Calculated properties

Within r²SCAN+U+rVV10, Tl2SrFeBr6 in P-1 is found to have an effective hole mass along a direction tilted 3° from the c axis of 2.6 m_e and a hole mass 24° off the bc-plane normal of 30 m_e.
K2CuHCl6 in P21/c was studied in r²SCAN+rVV10, where its me* equals 1.90 m_e.
La2Zn2Ga in #12 was studied in DFT (r2SCAN), where its orbital-resolved DOS at EF for La 5d (eV⁻¹ per La atom) equals 0.85, its orbital-resolved DOS at EF for La 4f (eV⁻¹ per La atom) equals 0.091, its orbital-resolved DOS at EF for Zn 3d (eV⁻¹ per Zn atom) equals 0.010, its orbital-resolved DOS at EF for Ga 4s (eV⁻¹ per Ga atom) equals 0.018 and its orbital-resolved DOS at EF for Ga 4p (eV⁻¹ per Ga atom) equals 0.31.
Sc5Ir in #12 was studied in DFT (r2SCAN), where its Néel temperature equals 125 K, its TMF equals 190 K, its θCW equals 43 K and its spin wave (SW) bandwidth WSW equals 356 meV.